Computed values

When Pd2MgCa2 (Immm, No. 71) (wavelength: 633, thickness: 10) is calculated with PBEsol, the yellowness b* is 2, the chroma C* is 9, the share of sunlight that a flat surface absorbs is 37 %, the transmittance of daylight through a film 10 nm thick is 45 %, the width of the hyperbolic range of photon energy is 0.00 eV and the contrast of the reflectance between polarisations at 633 nm is 17 points.